Simulation summary

| Crystal | Symmetry | Case | Theory | Remark | Equilibrium activation enthalpy of vacancy-assisted diffusion, with its most stable site as the zero of energy [eV] |
|---|---|---|---|---|---|
| tungsten | No. 223 | dissolved Mn | RPBE on r2SCAN geometries | the same calculation in r2SCAN missed its lab check on differences between solutes | 6.18 |
| copper | No. 225 | dissolved Be | RPBE on r2SCAN geometries | the same calculation in r2SCAN missed its lab check on differences between solutes | 1.50 |